Simulation summary

LaAg (space group Pm$\bar{3}$m)
functional: PW91
near-Fermi-level density of states (DOS, window half-width ≈ 0.4 eV): 1.115 states/eV per atom

ordered SbSBr$_{0.25}$I$_{0.75}$ (space group Pm)
functional: PBE+D3(BJ)
length of lattice vector a: 8.389 Å
unit-cell edge length b: 4.026 Å
lattice parameter c: 10.02 Å

CaZn$_{3}$Se$_{4}$ (space group Amm2), (010)-oriented surface, 15.2 Å slab
functional: DFT (r2SCAN)
remark: doubtful: it includes the strain energy of another functional's geometry
specific surface energy: 0.97 J m⁻²

Sr$_{3}$Zn$_{6}$As$_{2}$PSb$_{3}$ (space group P31m)
functional: PET-OMAD-S (machine-learned potential)
cell volume per atom: 23.7 Å³/atom

Fe$_{2}$CoNi (space group P4/mmm)
functional: DFT-LDA
near-Fermi-level density of states (DOS, window half-width ≈ 0.2 eV): 1.253 states/eV per atom
spin polarization near E$_{F}$: -74.74 %
largest single-site spin moment (m$_{max}$): 2.686 μ_B

LiAg2Cd (space group Fm-3m)
functional: DFT (PBE)
length of lattice vector a: 6.614 Å

ordered ZnSe$_{0.5}$Te$_{0.5}$ (space group P$\bar{4}$m2)
functional: DFT (r2SCAN)
calculated band gap: 1.47 eV
experiment: ZnSe0.5Te0.5 (alloy, F-43m): band gap 2.3 eV

WN (space group P6$_{3}$mc), (11$\bar{2}$0)-oriented surface, 8.7 Å slab
functional: DFT (PBE)
remark: doubtful: it includes the strain energy of another functional's geometry
specific surface energy: 1.35 J m⁻²

beta-InSe (space group P63/mmc), sheet, 1 layer
functional: DFT-LDA
ionization energy: 6.21 eV

ordered CdS$_{0.5}$Se$_{0.5}$ (space group R$\bar{3}$m)
functional: LDA (VWN)
near-Fermi-level density of states (DOS, window half-width ≈ 0.4 eV): 0.167 states/eV per atom

Mg$_{2}$ZnCuO$_{4}$ (space group Pm)
functional: MACE-MPA-0 (machine-learned potential)
heat of formation: -1.87 eV atom⁻¹

NiAl (space group R-3m), neutral Al vacancy, under +1.6% of biaxial strain in the (0001) plane ({111} on the underlying cubic axes), 32-atom cell, Al-rich
functional: rev-vdW-DF2
remark: doubtful: it includes the strain energy of another functional's geometry
defect formation enthalpy ΔH$_{f}$: 2.07 eV

luzonite-type In$_{0.25}$Ga$_{0.75}$N
functional: DFT (PBEsol)
cell volume per atom: 12.3 Å³/atom

Ge$_{2}$NPO (space group Cc), (010)-oriented surface, 12.4 Å slab
functional: HSE06@PBE
calculated smallest direct gap: 2.256 eV

YScO$_{3}$ (space group P3m1)
functional: MACE-MPA-0 (machine-learned potential)
cell volume per atom: 12.7 Å³/atom

3C-SiC, (110)-oriented surface, H-terminated 6.2 Å slab
functional: HSE06@PBE
electron affinity: 2.35 eV

Au3In (space group Pmmn)
functional: DFT (PBE)
near-Fermi-level density of states (DOS, window half-width ≈ 0.2 eV): 0.299 states/eV per atom

Hf2SSe2Te (space group P3m1), Br substituting for S, under +1.2% of biaxial strain in the (0001) plane (on the ordered crystal's own axes), 1 in 4
functional: PBE+D3(BJ)
near-Fermi-level density of states (DOS, window half-width ≈ 0.4 eV): 0.261 states/eV per atom

Heusler LiPd$_{2}$Ge (space group Fm$\bar{3}$m), (110)-oriented surface, 6.4 Å slab
functional: DFT (r2SCAN)
average nearest-neighbor distance: 2.531 Å
slab thickness between the outermost nuclei: 5.115 Å
minimum distance between any two atoms: 2.419 Å

monoclinic InGaAl4As6 (space group #3), neutral interstitial indium, 24-atom supercell, referenced to the pure elements
functional: DFT (r2SCAN)
remark: doubtful
defect formation enthalpy ΔH$_{f}$: 3.62 eV

ordered GaSe$_{0.5}$S$_{0.5}$, 2D slab
functional: DFT (PBE)
remark: doubtful
electron affinity: 3.45 eV

CsCl (space group Pm$\bar{3}$m), (110)-oriented surface, 8.4 Å slab
functional: DFT (r2SCAN)
ionization energy: 5.69 eV
experiment: CsCl (Pm-3m): ionisation energy 7.71 eV (photoelectric threshold)

Hf$_{2}$ZrSe$_{6}$ (space group C2/m), 2D slab, 1 ML
functional: PBE+D3(BJ)
average nearest-neighbor distance: 2.675 Å
thickness between the outermost atoms: 3.180 Å
length of lattice vector a: 3.749 Å
unit-cell edge length b: 19.41 Å

ZrO$_{2}$ (space group P4$_{2}$/nmc), (100)-oriented surface, 7.2 Å slab
functional: PBE0@PBE
electron affinity: 1.35 eV
experiment: ZrO2 (phase not stated): electron affinity 2.5 eV

ZrPtSi$_{2}$ (space group Pmn2$_{1}$)
functional: WC
near-Fermi-level density of states (DOS, window half-width ≈ 0.4 eV): 0.347 states/eV per atom

HfO$_{2}$ (space group P4$_{2}$/nmc), neutral hafnium vacancy, supercell size: 24 atoms, chemical potential limit: Hf-rich
functional: LAK
remark: doubtful: it includes the strain energy of another functional's geometry
defect formation enthalpy ΔH$_{f}$: 16.95 eV

Au$_{3}$CuIn$_{2}$ (space group P4mm), mercury incorporated on the gold sublattice (next to 1 Au, 4 Cu and 5 In), site fraction 1/12
functional: DFT (r2SCAN)
length of lattice vector a: 3.638 Å
lattice parameter c: 8.444 Å
mean dopant-site bond length (CN = 10): 2.947 Å
relative change in volume per atom: 1.885 %

Zr$_{2}$VN$_{3}$ (space group P$\bar{3}$m1), (10$\bar{1}$0)-oriented surface, 10.9 Å slab
functional: DFT-LDA
remark: doubtful
workfunction: 3.69 eV

cuprite Cu$_{2}$O, (111)-oriented surface, 4.9 Å slab
functional: DFT (PBEsol)
electron affinity: 4.47 eV
experiment: Cu2O (cuprite, Pn-3m): electron affinity 3.1 eV (300 K, approximate)

Cu3Au-type ZrIr$_{3}$, (111)-oriented surface, 9.2 Å slab
functional: DFT (PBE)
near-Fermi-level density of states (DOS, window half-width ≈ 0.2 eV): 1.125 states/eV per atom

NaMo$_{3}$S$_{3}$ (space group P6$_{3}$/m), (0001)-oriented surface, 11.1 Å slab
functional: WC
remark: doubtful: it includes the strain energy of another functional's geometry
specific surface energy: 1.10 J m⁻²

HfTiN2 (space group Pmmn)
functional: DFT (PBEsol)
lowest zone-center optical phonon frequency (negative if imaginary): 130.1 1/cm